LiInSSe (I212121), -1.5% uniaxial strain along [100] by LMBJ => computed min. direct gap 3.022 eV